Q: What does DD-PBE0 on HSE06 geometries give for a substitutional Cr impurity at the Ga site in ZB gallium(III) arsenide (charge -1, spin 2, about Cs symmetry, nucleus: Ga with 4 As at 2.44 to 2.47 Å, 3.99 Å from the atom with the most spin, mean of 4 alike) (remark: the isotropic part lacks core polarization)?
A: The A_iso(⁶⁹Ga) is 27.7 MHz and the axial hyperfine coupling constant b of ⁶⁹Ga (with A∥ = a + 2b) is 0.48 MHz.

Task: estimate the HSE06 result for a pair made of a Be interstitial and a substitutional Li impurity at the Ga site in wurtzite gallium(III) nitride (P6₃mc) (charge +1, spin 1/2, about Cs symmetry, nucleus: Ga with 4 N at 1.94 to 1.95 Å, 4.73 Å from the atom with the most spin, mean of 2 alike) (remark: the isotropic part lacks core polarization).
Answer: A_iso(⁶⁹Ga) -5.77 MHz and axial hyperfine coupling constant b of ⁶⁹Ga (with A∥ = a + 2b) 2.18 MHz

Task: estimate the r²SCAN on HSE06 geometries result for a substitutional Se impurity at the O site in monoclinic gallia (charge +3, spin 1/2, on the O site with 3 Ga at a mean 1.91 Å, about C1 symmetry, nucleus: Ga with 4 O at 1.81 to 1.89 Å, 3.1 Å from the atom with the most spin) (remark: this charge is never the stable one; the isotropic part lacks core polarization; in a test radical the isotropic part was over 25% off the all-electron value).
Answer: A_iso(⁶⁹Ga) -25.1 MHz and axial hyperfine coupling constant b of ⁶⁹Ga (with A∥ = a + 2b) 0.39 MHz